r²SCAN predicts that Hf3SSe2Te3 in P3m1, #156 (remark: doubtful: it includes the strain energy of another functional's geometry) has a heat of formation of -1.31 eV per atom.